{"formula": "cubic Y3InC", "sg": "#221", "case": "neutral Y_In, 35 atoms per supercell, pure elements as reference", "xc": "PBEsol", "defect formation energy [eV]": 3.8}
{"formula": "Mg2SSe", "sg": "C2/m", "case": "neutral S vacancy, under -2.4% of biaxial strain in the (11-20) plane ({110} on the underlying cubic axes), 72-atom cell, from the pure elements", "xc": "PBEsol", "defect formation energy [eV]": 4.1}
{"formula": "orthorhombic W2MoSi6", "sg": "#21", "case": "neutral W_Mo, 36 atoms per supercell, pure elements as reference", "xc": "PBEsol", "defect formation energy [eV]": 0.6}
{"formula": "monoclinic ordered W0.6Mo0.4N", "sg": "#8", "case": "neutral v_W (site 3 of 3), 30 atoms per supercell, pure elements as reference", "xc": "PET-MAD-S 1.6 (machine-learned potential)", "defect formation energy [eV]": -2.3}
{"formula": "rhombohedral ordered Mg0.5Zn0.5O", "sg": "#166", "case": "neutral H_i, 28 atoms per supercell, pure elements as reference", "xc": "MACE-MPA-0 (machine-learned potential)", "defect formation energy [eV]": 1.6}
{"formula": "FeB-type titanium monosilicide", "sg": "#62", "case": "neutral v_Si, supercell size: 32 atoms, chemical potential limit: Ti-rich", "xc": "r2SCAN", "defect formation energy [eV]": 1.3}
{"formula": "monoclinic GaAl5P2Sb4", "sg": "#8", "case": "neutral Ga_i, 36 atoms per supercell, pure elements as reference", "xc": "PBEsol", "defect formation energy [eV]": 1.2}
{"formula": "tetragonal ordered AlAs0.5Sb0.5", "sg": "#115", "case": "neutral v_Al (next to 2 As and 2 Sb), 32 atoms per supercell, pure elements as reference", "xc": "SCAN", "remark": "doubtful: it includes the strain energy of another functional's geometry", "defect formation energy [eV]": 3.6}